Computed values

Calculations on t-ZrO2:Mg (P42/nmc) with 3.12% Mg on the cation sublattice and 1.56% charge-compensating V_O on the O sublattice (polar-phase (001) in-plane lattice, ε∥ = 0%, this phase in its lowest-energy epitaxial orientation, single quasirandom Zr31MgO63 supercell) with HSE06 on r²SCAN+rVV10 geometries (remark: the same calculation in r2SCAN+rVV10 missed its lab check) yield an energy above the polar Pca2_1 film of 27.8 meV per formula unit.

With RPBE, we obtain for the coincidence interface of Mo(110) with N-terminated wurtzite AlN(000-1) (6:5 supercell match, relative rotation 19.5°, with the strain (1.4% and -0.6%) applied to AlN) (remark: not checked against measurements; an idealized interface) a work of cleavage in Mo, interfacial layer retained at the interface of 4.81 J m⁻².

Calculations on Al(CH3)2Cp adsorbed on Al/Ir-terminated IrAl(110) with optB88-vdW//rev-vdW-DF2 (remark: the same calculation in rev-vdW-DF2 missed its lab check on binding energies) yield a ΔG_ads (harmonic approximation, 200 °C, 10 Pa) of -1.09 eV, a ΔG_ads (harmonic approximation, 300 °C, 10 Pa) of -0.75 eV and a ΔG_ads (harmonic approximation, 400 °C, 10 Pa) of -0.41 eV.

Calculations on an interstitial H atom (H(i)) in carbon (space group #227) (charge +1, C1 but nearly C2 symmetry, local vibrational mode: the 2nd highest of 2) with r2SCAN yield a Δω_harm (H→D at the defect) of -352.0 1/cm and a harmonic H/D frequency ratio with the defect's H replaced by D of 1.230.

With r2SCAN, we obtain for an O atom (bonded to 3 Ga; 2.74 Å from the defect) at an O vacancy holding one H (charge +1; as H on metal; the missing O was bonded to 3 Ga; nearest metals Ga at 1.7 Å, Ga at 1.8 Å, Ga at 2.4 Å, Ga at 3.0 Å and Ga at 3.1 Å) in amorphous Ga2O3 (a-Ga2O3) (remark: such values missed their lab check; a learned potential made the glass; includes a lasting rearrangement of the glass) a nuclear quadrupole coupling constant C_Q of ¹⁷O of 5.87 MHz and an electric field gradient asymmetry parameter of 0.70.

With r²SCAN+rVV10, we obtain for a substrate-free Hf0.5Zr0.5O2 film with a thickness of 8 cation layers, cut parallel to the (101) plane of the polar Pca21 crystal (bare slab strained biaxially to +3%, with c as the polar axis and Hf planes alternating with Zr planes) (remark: not checked against measurements; it may have no barrier to the lower form; only metastable) a vacuum level of the positively polarized surface relative to the negatively polarized surface of -1.07 eV.

With HSE06-D3(BJ)//r²SCAN+rVV10, we obtain for a neutral N atom on Si's site in bare silicon (001) wafer surface, 2×1 reconstructed (periodic surface cell, 2.36 nm²) (remark: r2SCAN+rVV10 missed its lab check; includes a rearrangement of the surface; its electronic state is in doubt; the dopant has lost some of that site's bonds) a segregation energy from the ninth to the second atomic layer, negative if favourable of -0.88 eV.

Calculations on H3PO4-mediated Si–N bond breaking with H3O⁺ participation in the Si(NHSiH3)2(OH)-NHSiH3 cluster model of SiN_x in aqueous media (extra explicit H2O: 3, etchant: 1 mol/L, preassociated, mechanism: associative, path: alternative to lowest found) with r²SCAN-D4/SMD//B3LYP-D4 (remark: this method missed its lab check; ωB97M-V's Si-N barriers are far below those from measured etch rates) yield a Gibbs free energy barrier at 25 °C (largest rise from the reactants or any preceding minimum) of 38.3 kJ/mol.

With r²SCAN ΔSCF on r²SCAN+rVV10 geometries, we obtain for a W atom (in F4W; bonded to 4 F, and to Mo of the surface) of the adsorbed product of the step WF5* → WF4* + F* (earlier: WF6 dissociates at its bond to F) on clean Mo(110) surface (adsorbed at an areal density of 0.89/nm²) (remark: not checked against measurements; the product may have lower forms; less sure for a transition metal in a compound) a work-function-corrected W 4f7/2 binding energy shift vs. W with 6 bonded F neighbours in WF6 vapour (Φ of the adsorbate-free surface added) of -8.30 eV, an initial-state W 4f7/2 binding energy shift (vs. W bound to 6 F in gaseous WF6, work function of the adsorbate-free surface added) of -3.82 eV and a core-hole screening part of ΔEB(W 4f7/2) relative to W coordinated by 6 F in WF6(g), with the adsorbate-free work function Φ added of -4.48 eV.

With harmonic transition-state theory on optB88-vdW//rev-vdW-DF2, we obtain for the reaction SiIOCH(CH2N(CH3)2)(CH3)* → dmap* + SiI* on Si-terminated NiSi2(111) (dmap: 1-dimethylamino-2-propoxide) (remark: the same calculation in rev-vdW-DF2 missed its lab check on barriers) a log10(kf/s⁻¹) at 200 °C of 9.8, a log10(kf/s⁻¹) at 300 °C of 10.3, a log10(kf/s⁻¹) at 400 °C of 10.7 and a 300 °C reverse rate constant per site at unit coverages, log10(k/s⁻¹) of 7.3.

With r²SCAN+rVV10, we obtain for a surface O atom (bonded to Hf, and to Si of the adsorbate; accepting an H bond from O; level with the adsorbate-free surface's top heavy atom) beside the adsorbed product of the step O-H* + Si(nPr)(OMe)3 → O-Si(nPr)(OMe)2* + MeOH on hydroxylated (-111) surface of monoclinic HfO2 with 2.3 terminal and 2.3 bridging OH groups per nm² (adsorbed at an areal density of 0.76/nm²) (remark: the product may have lower forms) a d_O-Hf of 2.03 Å, a d(O–Si_ads) of 1.65 Å and a H···acceptor distance of the hydrogen bond accepted from O of 1.97 Å.

With r²SCAN ΔSCF on HSE06 geometries, we obtain for an Al atom (bonded to 5 O at 1.77 to 1.99 Å; 2.1 Å from the defect's centre; 1.9 Å into the amorphous Al2O3 from the interface at the Ga face (0001) of Al0.25Ga0.75N) at an O vacancy (charge +2; 0.8 Å into the amorphous Al2O3 from the interface at the Ga face (0001) of Al0.25Ga0.75N) in a stack of Al2O3/Al0.25Ga0.75N(0001) (remark: atoms' shifts narrowly missed their lab check; one small model of the interface; the glass has partly ordered; the frozen core made Al's shifts 12% off in test molecules) a defect-induced shift in the Al 2p binding energy of the same atom of 1.16 eV.

Calculations on substitutional Ti (Ti(Si)) in diamond cubic elemental silicon (q = 0) with r2SCAN (remark: such values missed their lab check; one k-point can split like atoms by about 0.3 eV; the frozen core may make Si's shifts 10 to 20% too large) yield an initial-state contribution to the Si 2p XPS binding-energy shift from the pristine crystal, averaged over 4 atoms 2.5 Å from the defect centre of -0.58 eV and an initial-state contribution to the Si 2p XPS binding-energy shift from the pristine crystal, averaged over 11 atoms 3.9 Å from the defect centre of 0.04 eV.

Calculations on an In atom (bonded to 6 O; 3.67 Å from the defect) at an O vacancy holding one H (charge -1; as H on metal; the missing O was bonded to 2 In and 2 Zn; nearest metals Zn at 1.5 Å, In at 2.1 Å, In at 2.2 Å, Zn at 2.4 Å and In at 3.4 Å) in amorphous InGaZnO_x (In/Ga/Zn molar ratio 2/1/1) with r2SCAN (remark: not checked against measurements; a learned potential made the glass; it may ionize in a larger cell; metals trap two of the electrons, and in HSE06 such forms are almost never as stable as charge +1; without the cell's charged background, about 0.2 eV higher per unit of positive charge; with the core hole its sign may differ) yield an initial-state chemical shift of the In 1s binding energy from its mean in the defect-free film of -0.50 eV and an initial-state In 1s core-level binding energy shift relative to the same atom in the defect-free structure of -0.08 eV.

With ωB97M-V//r²SCAN+rVV10, we obtain for the reaction Ti* + 4 CH3OH(g) → Ti vacancy holding 4 H + Ti(OCH3)4(g) at a top Ti atom (originally bonded to 5 O) on bare rutile TiO2(110) (1.15 nm² cell) (remark: r2SCAN+rVV10 missed its lab check on which materials etch; sensitive to the slab's thickness) an overall reaction energy per removed atom of -0.91 eV.

Calculations on a coherently strained Pd film on clean W-terminated WC(0001) (3 ML film) with r²SCAN+rVV10 yield a surface work function of 5.17 eV, a shortest interfacial bond length to substrate W of 2.68 Å, an average Bader charge of the first-layer atoms of -0.33 e, a top-layer spin magnetic moment per atom (Hirshfeld, absolute value) of 0.28 μB and an Ed − EF of the surface layer of -1.54 eV.

With r²SCAN+rVV10//rev-vdW-DF2, we obtain for cleavage of hydrogen from surface-bound CH3CCHC, with CH2CCHC and H both staying adsorbed, on θ-CuAl2(001) terminated by aluminum (remark: not checked against measurements; the surface itself rearranges) a surface reaction energy ΔE, each adsorbate in its own cell of 0.48 eV.

Calculations on the etch step (*Ge)2SiF2 + H(g) → (*Ge)SiHF2 + *Ge• (H• breaking the Si-Ge back bond, from the Si side; once the site has reacted with 1 F2) on 2×1-reconstructed Si0.5Ge0.5(100) surface, one F per dimer atom (reactant-state bonds at one Si centre: r(Si–F) = 1.58/1.59 Å, r(Si–Ge) = 2.37/2.37 Å, cell area = 1.22 nm²) with r²SCAN+rVV10 (remark: this method missed its lab check on barriers; no saddle was found; one random arrangement of the alloy; semilocal DFT tends to lower or remove radicals' barriers) yield an activation energy referenced to the starting configuration of the path of 0.00 eV.

Calculations on an O atom (bonded to 3 In; 2.90 Å from the defect) at an O vacancy holding two H (charge +2; as one H on metal and a hydroxyl; the missing O was bonded to 1 In, 2 Ga and 1 Zn; nearest metals Ga at 1.7 Å, Ga at 2.2 Å, In at 2.4 Å, Zn at 2.5 Å and Zn at 3.6 Å) in amorphous InGaZnO_x (In/Ga/Zn molar ratio 1/2/1) with LAK on r²SCAN geometries (remark: such values missed their lab check; a learned potential made the glass) yield a nuclear quadrupole coupling constant C_Q of ¹⁷O of 5.09 MHz.

Calculations on an O atom (bonded to 1 In, 1 Ga and 1 Zn; 3.08 Å from the defect) at an O vacancy (charge +2; the missing O was bonded to 2 In and 2 Ga; nearest metals Ga at 2.0 Å, Ga at 2.3 Å, In at 2.5 Å, In at 2.5 Å and Ga at 3.0 Å) in amorphous InGaZnO4 generated with a cooling rate of 3 K/ps with HSE06 on r²SCAN geometries (remark: such values missed their lab check; a learned potential made the glass) yield a nuclear quadrupole coupling constant C_Q of ¹⁷O of 5.35 MHz.

Calculations on the reaction C3H8ClSi* + H2O → SiMe3Cl + OH* at a full inhibitor layer of chlorotrimethylsilane (bound by SiMe3Cl → SiC3H8Cl* + ½ H2; 1.9 per nm²) on clean Ru(0001) surface (surface cell area 1.57 nm², p = 10 Pa) with transition-state theory on rev-vdW-DF2//r²SCAN+rVV10 (remark: r2SCAN+rVV10 missed its lab check on layers' densities and losses; a barrierless path may exist; some of the layer's molecules broke further as it was packed; the loss may only thin the layer; the reference surface relaxed to a lower form; the surface rearranged as it relaxed) yield a log10 of the site-normalized net reaction rate in s⁻¹ at 150 °C, with competing channels neglected of -9.0, a log10 of the site-normalized net reaction rate in s⁻¹ at 250 °C, with competing channels neglected of -7.1, a log10 of the site-normalized net reaction rate in s⁻¹ at 350 °C, with competing channels neglected of -5.8 and a log10 of the site-normalized net reaction rate in s⁻¹ at 450 °C, with competing channels neglected of -4.9.

With transition-state theory on HSE06-D3(BJ)//r²SCAN+rVV10, we obtain for the reaction O-H* + O-SiHCl2* → (O)2SiHCl* + HCl (later ligand exchange; following O-H* + SiHCl3 → O-SiHCl2* + HCl; the grafted Si is bonded to one O of the surface) on hydroxyl-terminated α-Al2O3(0001), 15.3 bridging OH per nm² (periodic surface cell, 1.37 nm²) (remark: r2SCAN+rVV10 missed its lab check on barriers; the products lie above the transition state) a lg(k/s⁻¹) at 100 °C of 7.1, a lg(k/s⁻¹) at 200 °C of 8.2, a lg(k/s⁻¹) at 300 °C of 8.9 and a lg(k/s⁻¹) at 400 °C of 9.4.

Calculations on an O atom (bonded to 2 In and 1 Ga; 3.15 Å from the defect) at an O vacancy holding two H (charge +2; as one H on metal and a hydroxyl; the missing O was bonded to 3 In and 1 Zn; nearest metals In at 2.1 Å, In at 2.1 Å, In at 2.6 Å, Zn at 2.7 Å and In at 3.6 Å) in amorphous InGaZnO_x (In/Ga/Zn molar ratio 5/1/3) with HSE06 on r²SCAN geometries (remark: such values missed their lab check; a learned potential made the glass; includes a lasting rearrangement of the glass) yield a nuclear quadrupole coupling constant C_Q of ¹⁷O of 5.34 MHz.

Calculations on the gas-phase dissociation SnH2Cl → SnH2 + Cl with B2GP-PLYP-D3(BJ)//ωB97X-D3(BJ) (remark: not checked against measurements) yield an energy required to break the bond at T = 0 K of 2.80 eV.